Sc3InN4 [I4/mmm] | r2SCAN | calculated energy gap: 1.0 eV
Ti2TaAl5 [Pmmm] | PBEsol | intrinsic resistivity at 300 K: 14 micro-ohm cm